First-principles data

formula, space group, theory, net magnetization [Bohr magnetons per atom]
GdGePd, "Pmmn, no. 59", r²SCAN, 0.00